{"compound": "Ca₆Cu₂Ga", "space_group": "Immm, orthorhombic", "method": "r2SCAN", "average QTAIM atomic volume of Ca [Å^3]": 18.7, "average QTAIM atomic volume of Cu [Å^3]": 37.2, "average QTAIM atomic volume of Ga [Å^3]": 57.0}
{"compound": "ordered Cs₀.₅Rb₀.₅SnSb", "space_group": "P3m1, trigonal", "method": "r2SCAN+rVV10", "hole effective mass in the ab plane [m_e]": 0.75, "hole effective mass along the c axis [m_e]": 0.14}
{"compound": "LaCe2CuN4", "space_group": "Cmcm", "method": "r2SCAN", "E_hull [meV atom⁻¹]": 0.0, "crystal binding energy relative to isolated atoms [eV atom⁻¹]": 5.70, "ρ_calc [g/cm3]": 7.45}
{"compound": "LaB₁₂H₁₂", "space_group": "P31c, trigonal", "method": "r2SCAN", "μ_0M_s [T]": 0.048}
{"compound": "ScNiRhPt", "space_group": "Pmmm, orthorhombic", "method": "r2SCAN", "remark": "metallic, and in good metals electrons carry most of the heat", "B/G ratio": 2.14, "longitudinal wave velocity [km s⁻¹]": 5.16, "speed of sound (transverse waves) [km s⁻¹]": 2.77, "Debye-averaged speed of sound [km s⁻¹]": 3.09, "Debye temperature [K]": 378, "κL,min [W/m·K]": 1.0}
{"compound": "Mo₂Ni₃Ge", "space_group": "P6₃/mmc, hexagonal", "method": "r2SCAN", "shortest Ni–Ni distance [angstrom]": 2.31, "shortest Ni–Ge distance [angstrom]": 2.36, "shortest Mo–Ni distance [angstrom]": 2.75}
{"compound": "La₅Si₂P₂", "space_group": "Cmce, orthorhombic", "method": "r2SCAN+rVV10", "main component Vzz of the EFG tensor at Si [×10²¹ V/m²]": 2.98, "EFG asymmetry (Si)": 0.18, "main component Vzz of the EFG tensor at P [×10²¹ V/m²]": -1.59, "EFG asymmetry (P)": 0.77}
{"compound": "Hf₄NiCuSb₂", "space_group": "Pm, monoclinic", "method": "r2SCAN", "V/N [Å^3/atom]": 19.4}